First-principles data

SnGe5Si2 [P3m1], Ga substituting for Sn, 1 in 4; AM05 (remark: doubtful: it includes the strain energy of another functional's geometry); substitution energy -0.24 eV
AlB2-type TaB2, substitutional tungsten on the tantalum site (W(Ta)), on 1 of 8 sublattice sites; LAK (remark: doubtful: it includes the strain energy of another functional's geometry); substitution energy 1.94 eV
chalcopyrite InCuSe2, substitutional mercury on the indium site (Hg(In)), on 1 of 8 sublattice sites; PBEsol; substitution energy 0.89 eV
2H-MoS2 [P6_3/mmc], substitutional iodine on the sulfur site (I(S)), (0001)-oriented, in-plane biaxial strain of +1%, 1 of 16 sites doped; LDA (remark: doubtful: it includes the strain energy of another functional's geometry); substitution energy 1.73 eV